Simulation summary

formula & case & theory & average distance between the defect Si and its 4 neighbouring P atoms in a supercell of 64 lattice sites sampled at a single k-point [angstrom] \\
\hline
zinc-blende gallium phosphide & zinc on the gallium site complexed with silicon on the gallium site, q = 0, point group Cs & RPBE at r²SCAN's lattice & 2.280 \\